First-principles data

Q: What does DFT (PBEsol) give for the band of the antisymmetric Si-O stretch of O bonded to two Si (one mode per cell) at the reacting site before the step O-SiMe3* + ZrCp(NMe2)3 → O-Zr(C5H5)(NMe2)2* + SiMe3(NMe2) (earlier: SiMe3(NMe2) binds at O-H and loses NMe2 as HNMe2) on α-cristobalite SiO2(101) with 4.9 single silanols per nm² (1.6 nm² cell) (remark: such values missed their lab check in r2SCAN+rVV10)?
A: The harmonic wavenumber is 1055 cm-1.

Q: What does r2SCAN+rVV10 give for the band of the O-H stretch of OH bonded to Ga (mixed with the O-H stretch of OH bonded to In and Zr; one mode per cell) at the reacting site after the step O-ZrCl3* + H2O → O-ZrCl2(OH)* + HCl (earlier: ZrCl4 binds at O-H and loses Cl as HCl) on amorphous InGaZnO4 with 6.9 OH per nm² (1.2 nm² cell) (remark: such values missed their lab check in r2SCAN+rVV10; one small patch, and a learned potential made the glass; other bonds also changed, which the equation doesn't show; the product may have lower forms)?
A: The harmonic wavenumber is 3811 cm-1, the anharmonic wavenumber (Morse estimate) is 3625 cm-1 and the harmonic wavenumber with D in place of H is 2775 cm-1.

Q: What does rev-vdW-DF2 give for the band of the C-H stretch of CH2 bonded to C and Ga (mixed with the C-H stretch of CH3 bonded to C; the higher in wavenumber of 2 such; one mode per cell) at the reacting site after the step O-H* + GaEt3 → O-GaEt2* + C2H6 on hydroxylated m-HfO2(-111) surface (OH coverage: 2.3 nm⁻² terminal, 2.3 nm⁻² bridging) (cell area 1.3 nm²) (remark: such values missed their lab check in r2SCAN+rVV10; the product may have lower forms)?
A: The harmonic wavenumber is 2943 cm-1.

Task: estimate the rev-vdW-DF2 result for the band of the C-H stretch of CH3 bonded to N (mixed with the symmetric C-H stretch of CH3 bonded to N; the lower in wavenumber of 2 such; one mode per cell) at the reacting site before the step N-Hf(NH2)(NMe2)2* + NH3 → N-Hf(NH2)2(NMe2)* + HNMe2 (earlier: Hf(NMe2)4 binds at N-H and loses NMe2 as HNMe2, then NH3 replaces the grafted group's NMe2 with NH2, releasing HNMe2) on β-Si3N4(0001) with 6.0 NH2 and 6.0 NH per nm² (1.5 nm² cell) (remark: such values missed their lab check in r2SCAN+rVV10).
Answer: harmonic wavenumber 2813 cm-1

Task: estimate the r2SCAN+rVV10 result for the band of the rock of CH3 bonded to C (mixed with the wag of CH2 bonded to C and three Mo; C-C stretch of CH3 bonded to C; the higher in wavenumber of 2 such; one mode per cell) at the reacting site before the step Et* + H* → C2H6 (earlier: C2H6 dissociates at a bond to H) on bare Mo(110) (1.1 nm² cell) (remark: such values missed their lab check in r2SCAN+rVV10).
Answer: harmonic wavenumber 1045 cm-1 and harmonic wavenumber with D in place of H 766 cm-1

Task: estimate the r2SCAN+rVV10 result for a gain peak (mostly the S-H stretch of weakly hydrogen-bonded SH bonded to Ge) in the infrared difference spectrum (after less before, reacting groups only, field normal to the surface, 20 cm-1 line width) of the step S-H* + SiMe3(NMe2) → S-SiMe3* + HNMe2 on Ge(100)-(2×1), with one SH and one H on each dimer, and every SH on the same side of the row (1.3 nm² cell) (remark: the product may have lower forms).
Answer: harmonic wavenumber 2531 cm-1

Task: estimate the DFT (PBEsol) result for the band of the antisymmetric deformation of CH3 bonded to C (4 modes per cell) at the reacting site after the step ZnEt* → Zn* + Et* (earlier: ZnEt2 dissociates at its bond to Et) on clean Ru(0001) surface (cell area 1.0 nm²) (remark: such values missed their lab check in r2SCAN+rVV10; the product may have lower forms).
Answer: harmonic wavenumber (intensity-weighted mean) 1392 cm-1

Q: What does rev-vdW-DF2 give for the band of the O-H stretch of hydrogen-bonded OH bonded to two Al (the lower in wavenumber of 2 such; one mode per cell) at the reacting site after the step O-SiMe3* + AlMe3 → O-AlMe2* + SiMe4 (earlier: SiMe3(NMe2) binds at O-H and loses NMe2 as HNMe2) on hydroxylated α-Al2O3(0001) surface with 15.3 bridging OH groups per nm² (cell area 1.4 nm²) (remark: such values missed their lab check in r2SCAN+rVV10; the product may have lower forms)?
A: The harmonic wavenumber is 3479 cm-1.

Q: What does rev-vdW-DF2 give for the band of the Ge-B stretch of BH2 bonded to two Ge (the lower in wavenumber of 2 such; one mode per cell) at the reacting site after the step BH3(g) → BH2* + H* (at the two atoms of one dimer (bare Ge and bare Ge)) on clean Si(001)-2×1 (2.4 nm² cell) (remark: the product may have lower forms)?
A: The harmonic wavenumber is 327 cm-1.